DFT results

- the reaction BH3* → BH2* + H* on Ru(0001) precovered with 1.3 hfac per nm², 1.59 nm² cell, hfac: hexafluoroacetylacetonate: r2SCAN+rVV10//rev-vdW-DF2 (remark: the same calculation in rev-vdW-DF2 missed its lab check on clean surfaces' barriers; the clean surface's cell may differ in width) E_TS(covered) − E_TS(clean), both relative to the gas phase -0.05 eV